Compound & Space group & Functional & Hole mass (harmonic mean over directions) [m_e] & Shear modulus (Hill average) [GPa] & Young's modulus (Hill average) [GPa] & Poisson's ratio (Hill average) & Longitudinal speed of sound in a polycrystal [km/s] \\
\hline
Cs2AcLaTeS3 & #6 & DFT-PBEsol & 0.614 & 18.08 & 45.83 & 0.268 & 3.360 \\